DFT results

TiRhP (P31m), Se_P (next to 6 Rh and 3 Ti), 1 of 9 replaced by HSE06 -> density of states N(E) averaged over approximately E_F ± 0.4 eV 0.349 states/eV per atom
BaMg2P2O8 (P-3) by GGA-PBEsol -> cell volume per atom 15.2 Å^3/atom
PdRuF6 (R-3), (10-10)-oriented surface, t_film = 5.8 Å by GGA-PBEsol -> ionization energy 6.98 eV
Zr4CoNi (I422), V_Zr^{0}, 24 atoms/cell by GGA-PBEsol -> density of states N(E) averaged over approximately E_F ± 0.4 eV 1.181 states/eV per atom
SrRuIr2Ga4 (R-3m), Ca_Sr, 1 of 4 replaced by HSE06 -> density of states N(E) averaged over approximately E_F ± 0.4 eV 0.283 states/eV per atom
AuCu3Sn2Bi2 (P3m1) by GGA-PBEsol -> a 4.293 Å, unit-cell edge length c 10.36 Å
RbK2P (Fm-3m) by r²SCAN -> cell volume per atom 31.8 Å^3/atom
Pt2Sn3 (P63/mmc), V substituting for Sn (6-fold site), 16.7% V by r²SCAN -> a 4.347 Å, unit-cell edge length c 12.82 Å, avg. dopant–NN distance (6 neighbors) 2.837 Å, relative change in volume per atom -2.855 %
La5IrGa2 (Pbam) by rev-vdW-DF2 -> density of states N(E) averaged over approximately E_F ± 0.4 eV 1.054 states/eV per atom
UFe2Si2 (I4/mmm) by SevenNet-0 (machine-learned potential) -> formation enthalpy -0.56 eV per atom
CuInSn (F-43m), (110)-oriented surface, t_film = 4.5 Å by PET-OMAD-S (machine-learned potential) -> surface energy σ 0.69 J/m2
Mn4NiAuN2 (P-6m2), (11-20) surface, 4.2 Å film by r²SCAN -> net magnetic moment μ 2.07 μB/atom
CuCr4AlSe8 (F-43m), I_Se (next to 3 Cr and 1 Cu), with 6.25% iodine by AM05 (remark: doubtful: the moment doesn't fit the electron count, so bands are partly filled on this k-mesh) -> net μ_spin per cell 24.89 μB, maximum spin magnetic moment on a single atom 3.335 μB
Y5Ge2O12 (C2/m), Se_O (site 3 of 4), 1 of 24 replaced by TM (remark: doubtful: it includes the strain energy of another functional's geometry) -> substitution energy E_sub 2.38 eV
SrIr2B2 (Fddd), Ga_B, 1 of 12 replaced by HSE06 -> substitution energy E_sub 0.92 eV
Pt2NiCu3 (C2/m), (100) surface, 11.7 Å film by r²SCAN -> calculated electronic band gap 0.00 eV